DFT results

Crystal; Space group; Theory; Remark; Result
In₅CuSe₄S₄; P4̄2m, No. 111; HSE06 + SOC; -; carrier concentration n = p in the undoped material at 900 K 2.1e+16 cm^-3
Ag2ZnSnTe2S2; Fmm2; r2SCAN + SOC; The undoped crystal's own electrons and holes change the coefficient by 10 μV/K or more up to 10²⁰ per cm³ at 300 K, up to 10²⁰ at 600 K and up to 10²⁰ at 900 K, and the second set's often at heavier doping and lower temperature too. Those values hang on the overlap, and on giving electrons and holes the same relaxation time. r2SCAN can close a real gap. HSE06 gives these bands a gap of 0.24 eV; "carrier concentration n = p in the undoped material at 300 K 1.4e+19 cm^-3; carrier concentration n = p in the undoped material at 600 K 4.3e+19 cm^-3; carrier concentration n = p in the undoped material at 900 K 9.5e+19 cm^-3"
PdCs₂Sb₂; Cmcm, No. 63; HSE06 + SOC; -; "carrier concentration n = p in the undoped material at 600 K 2.1e+15 cm^-3; carrier concentration n = p in the undoped material at 900 K 2.1e+17 cm^-3"
TiZr₂Se₆; C2/m, No. 12; HSE06 + SOC; -; "carrier concentration n = p in the undoped material at 300 K 2.4e+15 cm^-3; carrier concentration n = p in the undoped material at 600 K 8.1e+17 cm^-3; carrier concentration n = p in the undoped material at 900 K 8e+18 cm^-3"
Sn₂Zr₃S₈; C2/m, No. 12; HSE06 + SOC; -; "carrier concentration n = p in the undoped material at 600 K 3.2e+15 cm^-3; carrier concentration n = p in the undoped material at 900 K 2.1e+17 cm^-3"
InO (indium monoxide); I4/mmm, No. 139; HSE06 + SOC; -; carrier concentration n = p in the undoped material at 900 K 1.4e+15 cm^-3
RbInTe2; I4/mcm; HSE06 + SOC; -; carrier concentration n = p in the undoped material at 900 K 2.9e+15 cm^-3
GaMgSm; P6̄2m, No. 189; r2SCAN + SOC; The undoped crystal's own electrons and holes change the coefficient by 10 μV/K or more up to 10²⁰ per cm³ at 300 K, up to 10²¹ at 600 K and up to 10²¹ at 900 K, and the second set's often at heavier doping and lower temperature too. Those values, of which some even have their sign reversed, hang on the overlap, and on giving electrons and holes the same relaxation time. r2SCAN can close a real gap. In the DFT code and without spin-orbit coupling, HSE06 gives these bands no gap; "carrier concentration n = p in the undoped material at 300 K 1.6e+20 cm^-3; carrier concentration n = p in the undoped material at 600 K 2.3e+20 cm^-3; carrier concentration n = p in the undoped material at 900 K 3.7e+20 cm^-3"
AlLiB₁₄; Imma, No. 74; HSE06 + SOC; -; carrier concentration n = p in the undoped material at 900 K 6e+14 cm^-3
BeK₄As₂; R3̄m, No. 166; r2SCAN + SOC; "The undoped crystal's own electrons and holes change the coefficient by 10 μV/K or more up to 10¹⁸ per cm³ at 900 K, and the second set's often at heavier doping and lower temperature too. Those values hang on the gap, and on giving electrons and holes the same relaxation time. r2SCAN usually makes a gap too narrow. HSE06 gives these bands a gap of 1.55 eV; The holes are so heavy that they may hop rather than move in bands, which the calculation assumes"; carrier concentration n = p in the undoped material at 900 K 4.6e+16 cm^-3
Ag3SbS3; P21/c; r2SCAN + SOC; -; carrier concentration n = p in the undoped material at 900 K 8.9e+15 cm^-3
GaPtNb; F4̄3m, No. 216; HSE06 + SOC; -; "carrier concentration n = p in the undoped material at 600 K 5.3e+15 cm^-3; carrier concentration n = p in the undoped material at 900 K 2.5e+17 cm^-3"
InAgTeSe; I2₁2₁2₁, No. 24; r2SCAN + SOC; The undoped crystal's own electrons and holes change the coefficient by 10 μV/K or more up to 10¹⁸ per cm³ at 600 K and up to 10¹⁹ at 900 K, and the second set's often at heavier doping and lower temperature too. Those values, of which some even have their sign reversed, hang on the gap, and on giving electrons and holes the same relaxation time. r2SCAN usually makes a gap too narrow. HSE06 gives these bands a gap of 0.81 eV; "carrier concentration n = p in the undoped material at 300 K 1.7e+15 cm^-3; carrier concentration n = p in the undoped material at 600 K 2.3e+17 cm^-3; carrier concentration n = p in the undoped material at 900 K 1.7e+18 cm^-3"
ZrAl3-type TlPd₃; I4/mmm, No. 139; r2SCAN + SOC; The undoped crystal's own electrons and holes change the coefficient by 10 μV/K or more up to 10²¹ per cm³ at 300 K, up to 10²¹ at 600 K and up to 10²¹ at 900 K, and the second set's often at heavier doping and lower temperature too. Those values, of which some even have their sign reversed, hang on the overlap, and on giving electrons and holes the same relaxation time; "carrier concentration n = p in the undoped material at 300 K 6.7e+20 cm^-3; carrier concentration n = p in the undoped material at 600 K 8.1e+20 cm^-3; carrier concentration n = p in the undoped material at 900 K 1.1e+21 cm^-3"
Ga3AlP4; I-42m; r2SCAN + SOC; -; carrier concentration n = p in the undoped material at 900 K 1.2e+15 cm^-3
ordered CuIn₀.₅Ga₀.₅TeSe; C2, No. 5; HSE06 + SOC; -; "carrier concentration n = p in the undoped material at 600 K 2.4e+15 cm^-3; carrier concentration n = p in the undoped material at 900 K 8.6e+16 cm^-3"
Ti₂PbO₆; C2/m, No. 12; r2SCAN + SOC; The undoped crystal's own electrons and holes change the coefficient by 10 μV/K or more up to 10¹⁸ per cm³ at 900 K, and the second set's often at heavier doping and lower temperature too. Those values hang on the gap, and on giving electrons and holes the same relaxation time. r2SCAN usually makes a gap too narrow. HSE06 gives these bands a gap of 2.24 eV; carrier concentration n = p in the undoped material at 900 K 5.2e+16 cm^-3
PbCa₃H₂; Cmcm, No. 63; r2SCAN + SOC; The undoped crystal's own electrons and holes change the coefficient by 10 μV/K or more up to 10¹⁸ per cm³ at 300 K, up to 10¹⁹ at 600 K and up to 10²⁰ at 900 K, and the second set's often at heavier doping and lower temperature too. Those values, of which some even have their sign reversed, hang on the gap, and on giving electrons and holes the same relaxation time. r2SCAN usually makes a gap too narrow. HSE06 gives these bands a gap of 0.26 eV; "carrier concentration n = p in the undoped material at 300 K 4.7e+17 cm^-3; carrier concentration n = p in the undoped material at 600 K 6.2e+18 cm^-3; carrier concentration n = p in the undoped material at 900 K 2.3e+19 cm^-3"
stannite copper cadmium germanium sulfide; -; r2SCAN + SOC; The undoped crystal's own electrons and holes change the coefficient by 10 μV/K or more up to 10¹⁹ per cm³ at 900 K, and the second set's often at heavier doping and lower temperature too. Those values hang on the gap, and on giving electrons and holes the same relaxation time. r2SCAN usually makes a gap too narrow. HSE06 gives these bands a gap of 1.60 eV; "carrier concentration n = p in the undoped material at 600 K 2.4e+16 cm^-3; carrier concentration n = p in the undoped material at 900 K 5.7e+17 cm^-3"
AuAgBaSiTe₄; C2, No. 5; r2SCAN + SOC; The undoped crystal's own electrons and holes change the coefficient by 10 μV/K or more up to 10¹⁸ per cm³ at 300 K, up to 10¹⁹ at 600 K and up to 10¹⁹ at 900 K, and the second set's often at heavier doping and lower temperature too. Those values hang on the gap, and on giving electrons and holes the same relaxation time. r2SCAN usually makes a gap too narrow. HSE06 gives these bands a gap of 0.44 eV; "carrier concentration n = p in the undoped material at 300 K 1.3e+17 cm^-3; carrier concentration n = p in the undoped material at 600 K 3.7e+18 cm^-3; carrier concentration n = p in the undoped material at 900 K 1.4e+19 cm^-3"
In2AlN3; Cmc21; r2SCAN + SOC; -; carrier concentration n = p in the undoped material at 900 K 1.4e+16 cm^-3
spinel zirconium(IV) nitride; -; HSE06 + SOC; -; carrier concentration n = p in the undoped material at 900 K 7.6e+15 cm^-3
rocksalt titanium carbide; Fm3̄m, No. 225; r2SCAN + SOC; The undoped crystal's own electrons and holes change the coefficient by 10 μV/K or more up to 10²¹ per cm³ at 300 K, up to 10²¹ at 600 K and up to 10²¹ at 900 K, and the second set's often at heavier doping and lower temperature too. Those values, of which some even have their sign reversed, hang on the overlap, and on giving electrons and holes the same relaxation time. r2SCAN can close a real gap. HSE06 gives these bands no gap; "carrier concentration n = p in the undoped material at 300 K 1.8e+21 cm^-3; carrier concentration n = p in the undoped material at 600 K 1.8e+21 cm^-3; carrier concentration n = p in the undoped material at 900 K 1.9e+21 cm^-3"
InBiS₂; R3̄m, No. 166; r2SCAN + SOC; The undoped crystal's own electrons and holes change the coefficient by 10 μV/K or more up to 10²¹ per cm³ at 300 K, up to 10²¹ at 600 K and up to 10²¹ at 900 K, and the second set's often at heavier doping and lower temperature too. Those values, of which some even have their sign reversed, hang on the overlap, and on giving electrons and holes the same relaxation time. r2SCAN can close a real gap. HSE06 gives these bands no gap; "carrier concentration n = p in the undoped material at 300 K 3.1e+21 cm^-3; carrier concentration n = p in the undoped material at 600 K 3.1e+21 cm^-3; carrier concentration n = p in the undoped material at 900 K 3.1e+21 cm^-3"